| Crystal | Space group | System | Method | Result |
|---|---|---|---|---|
| CdPtSn2O6 | Cmmm, No. 65 | +0.75% strain applied along the [001] axis | BLYP | electronic DOS in a window of about ±0.2 eV centered on the Fermi energy 0.104 states/eV per atom; strain-induced change in total energy 0.412 meV atom⁻¹; applied uniaxial stress (σ > 0 for tension) 1.242 GPa |
| Pt2CdCu | P4/mmm | - | PBEsol+SOC | electronic DOS in a window of about ±0.2 eV centered on the Fermi energy 0.466 states/eV per atom; average vF 6.166 10⁵ m/s |
| SrMgAuSi2 | I-4m2, No. 119 | - | r2SCAN+D3(BJ)-ATM | electronic DOS in a window of about ±0.2 eV centered on the Fermi energy 0.222 states/eV per atom |
| Sc2AgGa3 | Pmm2 | at 4 GPa | hybrid DFT (HSE06) | electronic DOS in a window of about ±0.2 eV centered on the Fermi energy 0.423 states/eV per atom |
| Sr2Pd3In | R-3m, No. 166 | - | optB88-vdW | electronic DOS in a window of about ±0.2 eV centered on the Fermi energy 0.438 states/eV per atom |
| GeSiC | Imm2 | +1.5% uniaxial strain along [100] | DFT-PBEsol | electronic DOS in a window of about ±0.2 eV centered on the Fermi energy 0.072 states/eV per atom; strain-induced change in total energy 1.357 meV atom⁻¹; applied uniaxial stress (σ > 0 for tension) 2.721 GPa |
| Ga2NAs | P3m1, No. 156 | +1% biaxial strain parallel to (0001), zero out-of-plane strain | DFT-PBEsol | electronic DOS in a window of about ±0.2 eV centered on the Fermi energy 0.139 states/eV per atom; orientationally averaged unscreened plasma frequency 2.528 eV; ωp (basal plane) 2.801 eV; Drude ħω_p (c-axis component) 1.867 eV; mean ρ0 × λ over crystal directions 43.67 10⁻¹⁶ Ω m²; basal-plane ρλ 35.28 10⁻¹⁶ Ω m² |
| Sr2NiCuSb2 | P-6m2, No. 187 | (0001) plane strained biaxially by +1.2% | hybrid DFT (HSE06) | electronic DOS in a window of about ±0.2 eV centered on the Fermi energy 0.252 states/eV per atom; strain-induced change in total energy 3.505 meV atom⁻¹; half-trace of the in-plane stress tensor (compression negative) 1.760 GPa |
| T′-lanthanum cuprate | I4/mmm, No. 139 | (100) plane strained biaxially by -2.25% | DFT-PBEsol | electronic DOS in a window of about ±0.2 eV centered on the Fermi energy 0.186 states/eV per atom; strain-induced change in total energy 9.475 meV atom⁻¹; half-trace of the in-plane stress tensor (compression negative) -5.006 GPa |
| L10 NiPd | - | - | OFR2 | electronic DOS in a window of about ±0.2 eV centered on the Fermi energy 1.437 states/eV per atom; average vF 2.955 10⁵ m/s; near-EF spin polarization -76.29 %; largest atomic spin magnetic moment 0.822 Bohr magnetons |
| V4Ni | C2/m, No. 12 | - | r2SCAN+rVV10 | electronic DOS in a window of about ±0.2 eV centered on the Fermi energy 1.031 states/eV per atom |
| CsCl-type LiHg | - | - | DFT (r2SCAN) | electronic DOS in a window of about ±0.2 eV centered on the Fermi energy 0.298 states/eV per atom; average vF 12.27 10⁵ m/s |